First-principles data

r²SCAN predicts that K2Na2ScIn3O8 in R-3m has a net magnetic moment of 0.00 μB/atom.

r²SCAN predicts that the (11-20) surface of NaTa3Ir3CuSnGeSb2 in R3m has a work function of 4.21 eV.

r2SCAN+D4 predicts that Pt2ZnTe2 in R-3m has a shear modulus of 34 GPa and a Young's modulus of 87 GPa.

r2SCAN+rVV10 with independent particles and HSE06's gap, where absorption reaches 1 per μm predicts that AlInTe2 in R3m (remark: by direct transitions alone, 0.99 eV above the indirect gap) has a photon energy at which absorption reaches 1 per μm of 2.24 eV.